Computed values

r2SCAN run on BiHg3Ca4(314) (I4/mmm) finished: surface energy γ = 0.70 J/m2
r2SCAN, for the best-conducting or the mean polarisation run on FeHf4N2 (Cmcm) (remark: above a zero of ε1 at 2.06 eV that is too damped to count) finished: lowest plasmon energy ħω_p (highest-conductivity or averaged polarization) = 13.69 eV